First-principles data

| Crystal | Symmetry | System | Functional | Result |
|---|---|---|---|---|
| hexagonal NbB$_2$ | - | Nb 3d5/2 | DFT-HSE06 | core-level binding energy referenced to the Fermi level 202.82 eV |
| Zr3Te | I-4 | Te 3d5/2 core level | DFT-HSE06 | core-level binding energy referenced to the Fermi level 570.91 eV |
| BaMg$_2$ | #194 | Ba 3d, reference: barium, in space group 229 | DFT-r2SCAN | core-level binding energy referenced to the Fermi level 780.02 eV; core-electron binding energy shift (ΔCEBE) -0.48 eV; initial-state shift -0.53 eV; relaxation contribution to the binding energy shift 0.05 eV |
| TaW14Mo | Cmmm | Ta 4f core level, reference: tantalum, in space group 229 | DFT-r2SCAN | core-level binding energy referenced to the Fermi level 22.19 eV; core-electron binding energy shift (ΔCEBE) 0.59 eV; initial-state shift 0.32 eV; relaxation contribution to the binding energy shift 0.28 eV |
| IrSn$_4$ | #152 | Sn 3d, reference: white tin, in space group 141 | DFT-r2SCAN | core-level binding energy referenced to the Fermi level 485.05 eV; core-electron binding energy shift (ΔCEBE) 0.15 eV; initial-state shift 0.00 eV; relaxation contribution to the binding energy shift 0.16 eV |
| Sr$_4$Nb$_3$VO$_{12}$ | #229 | Nb 3d5/2 | r²SCAN+U | core-level binding energy referenced to the Fermi level 205.24 eV |
| Sc$_3$SnC | #221 | Sn 3d, reference: white tin, in space group 141 | DFT-r2SCAN | core-level binding energy referenced to the Fermi level 484.91 eV; core-electron binding energy shift (ΔCEBE) 0.01 eV; initial-state shift -0.21 eV; relaxation contribution to the binding energy shift 0.22 eV |
| Ti$_9$Se$_2$ | #55 | Se 3d, reference: 2H-NbSe2, in space group 194 | DFT-r2SCAN | core-level binding energy referenced to the Fermi level 55.50 eV; core-electron binding energy shift (ΔCEBE) 2.40 eV; initial-state shift 2.16 eV; relaxation contribution to the binding energy shift 0.25 eV |
| Ag$_2$NiO$_2$ | #166 | Ag 3d5/2 | r²SCAN+U | core-level binding energy referenced to the Fermi level 367.64 eV |
| Ti7TaN8 | Fm-3m | Ta 4f7/2 core level | DFT-HSE06 | core-level binding energy referenced to the Fermi level 23.77 eV |
| A15 V$_3$Rh | - | Rh 3d, reference: rhodium, in space group 225 | DFT-r2SCAN | core-level binding energy referenced to the Fermi level 307.87 eV; core-electron binding energy shift (ΔCEBE) 0.67 eV; initial-state shift 0.39 eV; relaxation contribution to the binding energy shift 0.27 eV |
| TiRu$_7$O$_{16}$ | #71 | O 1s, reference: IrO2, in space group 136 | DFT-r2SCAN | core-level binding energy referenced to the Fermi level 529.21 eV; core-electron binding energy shift (ΔCEBE) -0.79 eV; initial-state shift -0.85 eV; relaxation contribution to the binding energy shift 0.06 eV |
| AlB2-type ZrB$_2$ | #191 | Zr 3d, reference: zirconium, in space group 194 | DFT-r2SCAN | core-level binding energy referenced to the Fermi level 179.09 eV; core-electron binding energy shift (ΔCEBE) 0.29 eV; initial-state shift -0.22 eV; relaxation contribution to the binding energy shift 0.52 eV |
| MoAl$_{12}$ | #204 | Al 2p, reference: aluminium, in space group 225 | DFT-r2SCAN | core-level binding energy referenced to the Fermi level 72.20 eV; core-electron binding energy shift (ΔCEBE) -0.50 eV; initial-state shift -0.54 eV; relaxation contribution to the binding energy shift 0.04 eV |
| VTe$_2$ | #12 | V 2p, reference: vanadium, in space group 229 | DFT-r2SCAN | core-level binding energy referenced to the Fermi level 511.74 eV; core-electron binding energy shift (ΔCEBE) -0.36 eV; initial-state shift 0.44 eV; relaxation contribution to the binding energy shift -0.80 eV |
| Sr2IrO4 | I41/acd | Ir 4f core level, reference: iridium, in space group 225 | DFT-r2SCAN | core-level binding energy referenced to the Fermi level 61.27 eV; core-electron binding energy shift (ΔCEBE) 0.47 eV; initial-state shift 0.38 eV; relaxation contribution to the binding energy shift 0.08 eV |
| Ti$_3$NbN$_4$ | #221 | N 1s, reference: TiN, in space group 225 | DFT-r2SCAN | core-level binding energy referenced to the Fermi level 397.38 eV; core-electron binding energy shift (ΔCEBE) 0.21 eV; initial-state shift 0.27 eV; relaxation contribution to the binding energy shift -0.06 eV |
| Nb$_2$Te$_3$ | #12 | Nb 3d, reference: niobium, in space group 229 | DFT-r2SCAN | core-level binding energy referenced to the Fermi level 203.33 eV; core-electron binding energy shift (ΔCEBE) 1.03 eV; initial-state shift 1.19 eV; relaxation contribution to the binding energy shift -0.16 eV |
| D022 VNi$_3$ | - | Ni 2p, reference: NiAl, in space group 221 | DFT-r2SCAN | core-level binding energy referenced to the Fermi level 852.60 eV; core-electron binding energy shift (ΔCEBE) -0.20 eV; initial-state shift 0.10 eV; relaxation contribution to the binding energy shift -0.30 eV |
| orthorhombic WP$_2$ | - | W 4f, reference: tungsten, in space group 229 | DFT-r2SCAN | core-level binding energy referenced to the Fermi level 31.40 eV; core-electron binding energy shift (ΔCEBE) 0.00 eV; initial-state shift 0.03 eV; relaxation contribution to the binding energy shift -0.03 eV |
| orthorhombic Cu2GeSe3 | Imm2 | Ge 3d5/2 core level | DFT-HSE06 | core-level binding energy referenced to the Fermi level 30.15 eV |
| VO2 | Pmma | O 1s core level, reference: IrO2, in space group 136 | DFT-r2SCAN | core-level binding energy referenced to the Fermi level 528.85 eV; core-electron binding energy shift (ΔCEBE) -1.15 eV; initial-state shift -1.46 eV; relaxation contribution to the binding energy shift 0.32 eV |
| YWGe$_3$ | #194 | W 4f7/2 | DFT-HSE06 | core-level binding energy referenced to the Fermi level 31.24 eV |
| PtIn$_2$ | #225 | Pt 4f, reference: platinum, in space group 225 | DFT-r2SCAN | core-level binding energy referenced to the Fermi level 71.77 eV; core-electron binding energy shift (ΔCEBE) 0.70 eV; initial-state shift -0.07 eV; relaxation contribution to the binding energy shift 0.77 eV |